First-principles data

a free-standing (101) slab of polar orthorhombic (Pca21) Hf0.5Zr0.5O2 with 6 cation layers (polarization along c, alternating Hf and Zr planes, 1 F⁻ adsorbed on the positive surface and as many O replaced by F on the negative surface per 37 Å² cell) was studied in r2SCAN+rVV10 (remark: not checked against measurements; the k-mesh can miss a band edge), where its electron affinity (from the bulk band edge, polarization's positive face) equals 2.78 eV and its electron affinity (from the bulk band edge, polarization's negative face) equals 3.10 eV. a free-standing (011) film of 8 cation layers cut from monoclinic (P21/c) HfO2 (at -1.5% biaxial strain, bare) was studied in HSE06 on r2SCAN+rVV10 geometries (remark: not checked against measurements; the k-mesh can miss a band edge), where its electron affinity (from the bulk band edge, mean of both faces) equals 2.16 eV. a substrate-free ZrO2 film 12 cation layers thick, cut parallel to the (010) plane of the monoclinic P21/c crystal (clean surface) was studied in r2SCAN+rVV10 (remark: not checked against measurements; the k-mesh can miss a band edge), where its electron affinity (from the bulk band edge, mean of both faces) equals 3.91 eV.